DFT results

Task: estimate the HSE06 result for tetragonal CuSiP2 (space group I-42d).
Answer: calculated energy band gap 0.00 eV

Q: What does HSEsol give for Zr3N2 (space group R-3m) (+1.2% uniaxial strain along [1-100])?
A: The calculated energy band gap is 0.00 eV.